First-principles data

With HSE06, we obtain for F interstitial in amorphous In-Ga-Zn-O (In:Ga:Zn = 3:1:1) (averaged over sites, Fermi level at EC, chemical potential from ½F2) (remark: a learned potential made the glass; not checked against measurements) a formation energy (charge -1) of -2.84 eV. With PBEsol, we obtain for cleavage fracture on (111) planes in Co (space group Fm-3m) (bulk interplanar distance at the cut d = 2.00 Å) a rigid separation energy (at a rigid opening of 1.05 Å) of 3.026 J/m², a rigid separation energy (at a rigid opening of 1.4 Å) of 3.802 J/m², a rigid separation energy (at a rigid opening of 1.9 Å) of 4.460 J/m², a rigid separation energy (at a rigid opening of 2.6 Å) of 4.855 J/m², a rigid separation energy (at a rigid opening of 3.6 Å) of 4.997 J/m² and a rigid separation energy (rigidly separated, far apart) of 5.020 J/m².